Computed values

r²SCAN+D4 predicts that orpiment (As₂S₃) [P2₁/c, no. 14] has a mass per unit volume of 3.41 g cm⁻³ and a signed distance to the hull of all other phases (positive above) of -26 meV/atom. In the lab, it shows a density of 3.43 g/cm³ (monoclinic).
r2SCAN meta-GGA predicts that SrRh3Sn2 [P6/mmm] has a formation energy of -0.60 eV per atom.
r2SCAN meta-GGA gives YbIr₃B₂ [P6/mmm, no. 191] a G of 142.3 GPa and an elastic modulus of 360 GPa.
r²SCAN+rVV10 predicts that YHBr2 [P63/mmc] has a formation energy of -1.76 eV per atom.